Calculated properties

Cs2PbO3 (cesium lead oxide) (Cmcm, No. 63), ε_biax = +3% in the (001) plane / MACE-MPA-0+D3(BJ) (machine-learned potential) / volume: 23.8 Å³/atom
CoCu (Pm-3m) / DFT-r2SCAN (remark: doubtful: it includes the strain energy of another functional's geometry) / energy relative to the Cmmm structure: 156.8 meV/atom
SnO (tin oxide), 2D slab, biaxially strained in plane by +1% / DFT (LDA) / ionization potential: 5.67 eV
SnO2 (tin oxide) (I4_1/amd, No. 141), at the lattice parameters of TiO2 / DFT-PBE (remark: without LO-TO splitting) / highest zone-center phonon: 939 cm-1 [experiment: unstrained SnO2 (rutile, P42/mnm): highest zone-centre phonon 777 cm⁻¹ (single crystal, B2g mode)]
Cs2NaAuCl6 (I4/mmm), +1.2% biaxial strain in the (110) plane / DFT-PBE / strain normal to the (110) plane: -0.390 %
CoTa2O6 (cobalt tantalum oxide) (P4_2/mnm, No. 136), uniaxially strained by +1.5% along [100] / SCAN / magnetic moment: 0.33 μB/atom
Ti3Nb2Cr3N8 (titanium niobium chromium nitride) (Pm, No. 6) / SevenNet-0 (machine-learned potential) / lowest optical phonon at the zone centre (negative if imaginary): 38.09 cm⁻¹
intermetallic FePt2Ni (P4/mmm, No. 123), shear strain of +0.75% between the [100] and [001] directions / DFT-PBE / magnetic moment: 1.19 μB/atom
LuYZrTa (Pmm2) / DFT-r2SCAN / formation energy: 0.24 eV/atom
RuPd2Ni3Si3 (Amm2), +3% biaxial strain in the (001) plane / DFT-PBEsol / calculated band gap: 0.00 eV
HfSiO4 (I-4m2, No. 119) / DFT-PBEsol / density: 6.674 g/cm³ / mean distance to the nearest neighbour: 1.829 Å / lattice constant a: 3.712 Å / lattice constant c: 9.773 Å / mean distance from the Hf site to its 6 nearest neighbours: 2.039 Å [experiment: HfSiO4 (hafnon, zircon type, I41/amd): density 7 g/cm³]
gamma-GaSe (R3m), -2% biaxial strain in the (0001) plane / DFT-r2SCAN (remark: doubtful) / electron effective mass: 0.33 m_e [experiment: unstrained GaSe (phase not stated): electron mass 0.5 m_e (in the basal plane, indirect-gap conduction band minimum)]